| Compound | System | Theory | Remark | Result |
|---|---|---|---|---|
| non-crystalline Si3N4 with 4.3 surface NH2 and 4.3 surface NH per square nanometer | reaction pyrrole → NC4H4* + H* (by N-H scission, opening one of the surface's Si-N bonds), 1.16 nm² periodic slab, gas held at 10 Pa | transition-state theory on rev-vdW-DF2//r2SCAN+rVV10 | this method missed its lab check on sticking probabilities; a lower path may exist; its edge-sharing tetrahedra may be unusually reactive; one patch of a glass that a learned potential made; the slab has a lower form | Arrhenius parameter Ea for the rate constant from the adsorbed state at 250 °C 1.40 eV; log k (base 10, k in s⁻¹) for the surface reaction from the adsorbed state at 250 °C -0.8; log10 of the rate constant of the reverse reaction in s⁻¹ at 250 °C 1.4; log10 of the forward rate per site in s⁻¹ at 250 °C, ignoring the reverse reaction -6.7 |
| bare Ru(0001) slab | reaction HfCp(NMe2)3 → C11H22HfN3* + H* (by C-H scission; HfCp(NMe2)3 = (cyclopentadienyl)tris(dimethylamido)hafnium) at a full inhibitor layer of methanethiol (bound by MeSH → CH3S* + ½ H2; 6.3 per nm²), 1.57 nm² periodic slab, gas held at 10 Pa | transition-state theory on optB88-vdW//r2SCAN+rVV10 | not checked against measurements; an unconfirmed saddle; the inhibitors move aside, over an unknown barrier; with estimated vibrations | Arrhenius parameter Ea for the rate constant from the adsorbed state at 250 °C 1.78 eV; log k (base 10, k in s⁻¹) for the surface reaction from the adsorbed state at 250 °C -8.8; log10 of the fraction of impinging molecules that react at 250 °C -20.9 |
| bare W(110) slab | reaction [C2H5O]* + HfI4 → I* + [C2H5O]HfI3 at a full inhibitor layer of ethanol (bound by EtOH → C2H5O* + ½ H2; 6.7 per nm²), 1.48 nm² periodic slab, gas held at 10 Pa | transition-state theory on r2SCAN+rVV10 | not checked against measurements; a lower path may exist; from a constrained structure, not a true saddle; with estimated vibrations | Arrhenius parameter Ea for the rate constant from the adsorbed state at 250 °C 0.53 eV; log10 of the prefactor of the reaction from the adsorbed state in s⁻¹ at 250 °C 12.1; log k (base 10, k in s⁻¹) for the surface reaction from the adsorbed state at 250 °C 7.0; log10 of the rate constant of the reverse reaction in s⁻¹ at 250 °C 5.6; log10 of the fraction of impinging molecules that react at 250 °C -5.9 |
| amorphous SiO2 with 4.1 OH per nm² | reaction O-H* + Ru(EtCp)(dmpd) → O-Ru(EtCp)* + Hdmpd (Ru(EtCp)(dmpd) = (2,4-dimethylpentadienyl)(ethylcyclopentadienyl)ruthenium), 1.45 nm² cell, gas at 10 Pa | transition-state theory on rev-vdW-DF2//r2SCAN+rVV10 | this method missed its lab check on sticking probabilities; an approximate top, which may be no true saddle; one patch of a glass that a learned potential made; the slab has a lower form | Arrhenius parameter Ea for the rate constant from the adsorbed state at 250 °C 0.50 eV; log k (base 10, k in s⁻¹) for the surface reaction from the adsorbed state at 250 °C 7.9; log10 of the rate constant of the reverse reaction in s⁻¹ at 250 °C 10.6; log10 of the forward rate per site in s⁻¹ at 250 °C, ignoring the reverse reaction 3.3 |